Computed values

A free-standing 0.82 nm diameter [10-10] nanowire of NbSi2 (space group P6222) (30 atoms per repeat, as Nb10Si20) was studied in DFT-r2SCAN, where its fractional coordination loss 1 − ⟨Z⟩/Z_bulk of the ideal cut (neighbors within 3.14 Å) equals 28 % and its fraction of undercoordinated atoms in the ideal bulk-cut structure equals 80 %.